According to PW91, hexagonal LaSi2 [P6/mmm] has a V/N of 21.8 Å^3/atom.
At the DFT-PBEsol level, cubic Mn4N [Pm-3m] (-1.2% biaxial strain in the (111) plane) shows a density of states at the Fermi energy of 1.004 states/eV per atom, a spin polarization ratio near the Fermi energy of 63.22 %, a maximum site-projected spin moment of 2.903 μB, an energy difference ΔE with respect to the unstrained lattice of 4.460 meV/atom and an average in-plane normal stress (+ tensile, − compressive) of -6.235 GPa. Measurements on unstrained Mn4N (perovskite type, Pm-3m) find an ordered moment of 0.9 μB (for Mn, Mn(f) site, antiparallel to Mn(e)).
At the PET-OMat-S (machine-learned potential) level, CdHg2Zn5Te8 [Pm] shows a V/N of 32.1 Å^3/atom.
According to DFT (LDA), MgSnGe2O4 [Cm] has an electron effective mass of 0.41 m₀.